Simulation summary

Crystal & Method & Remark & Valence band offset ΔE$_v$ (positive if lower in the substrate) [eV] & Conduction band offset ΔE$_c$ (positive if lower in the substrate) [eV] \\
\hline
tetragonal Ba$_4$As$_2$O(001) on a tetragonal Cu$_2$ZnGeSe$_4$(001) substrate & r2SCAN+rVV10 with HSE06 band edges & - & 0.879 & 1.22 \\
Fm-3m RbF(100) on Pmc21 AlInN2(100) [wurtzite (11-20)] & r2SCAN+rVV10 with HSE06 band edges & - & -6.30 & -1.07 \\
R3m InSe(0001) on F-43m LiZnN(110) & r2SCAN+rVV10 with HSE06 band edges & - & -0.880 & -1.66 \\
P63/mmc InSe(0001) on P-31m InSiTe3(0001) & r2SCAN+rVV10 with HSE06 band edges & - & -0.187 & 0.0619 \\
wurtz-stannite Cu$_2$CdSiSe$_4$(010) on a tetragonal CuGaSe$_2$(101) substrate & r2SCAN+rVV10 with HSE06 band edges & - & -0.354 & -0.144 \\
cubic LiCl(100) on a hexagonal MoTe$_2$(0001) substrate, fit 2 & r2SCAN+rVV10 with HSE06 band edges & - & -2.91 & 3.78 \\
I4/mmm Sr2ZnN2(001) on P4/nmm SnO(001), fit 2 & r2SCAN+rVV10 with HSE06 band edges & - & -0.0217 & 1.36 \\
trigonal Pr$_2$O$_3$(0001) on a tetragonal BaTiO$_3$(100) substrate & r2SCAN+rVV10 with HSE06 band edges & 4f levels left out & 0.301 & 2.21 \\
P-3c1 Mg4Nb2O9(0001) on P4/nmm SnO(001) & r2SCAN+rVV10 with HSE06 band edges & - & -2.68 & 2.33 \\
cubic GeTe(110) on an orthorhombic LaScO$_3$(001) substrate & r2SCAN+rVV10 with HSE06 band edges & - & 3.58 & -1.98 \\
P-3m1 CaI2(0001) on R-3m KLaTe2(0001) & r2SCAN+rVV10 with HSE06 band edges & - & -3.88 & -1.56 \\
cubic K$_2$SnCl$_6$(100) on a rock-salt SrPo(100) substrate & r2SCAN+rVV10 with HSE06 band edges & - & -4.82 & -2.62 \\